First-principles data

We ran r²SCAN+rVV10 on α-TiNBr (Pmmn) and found that its mean Bader effective charge QB of Ti is 2.05 e, its mean Bader effective charge QB of N is -1.49 e and its mean Bader effective charge QB of Br is -0.56 e.
We ran DFT (r2SCAN) on ordered YSe₀.₂S₀.₈ (C2/m, monoclinic) and found that its mean Bader effective charge QB of Y is 1.72 e, its mean Bader effective charge QB of Se is -1.58 e and its mean Bader effective charge QB of S is -1.75 e.
When K₄MgPu₃O₁₂ (Im3̄m, cubic) is calculated with r²SCAN+U, the mean Bader effective charge QB of K is 0.86 e, the mean Bader effective charge QB of Mg is 1.78 e, the mean Bader effective charge QB of Pu is 2.68 e and the mean Bader effective charge QB of O is -1.10 e.
When ScTiCu4Zn2 (P4/mmm) is calculated with DFT (r2SCAN), the mean Bader effective charge QB of Sc is 1.54 e, the mean Bader effective charge QB of Ti is 1.37 e, the mean Bader effective charge QB of Cu is -0.66 e and the mean Bader effective charge QB of Zn is -0.14 e.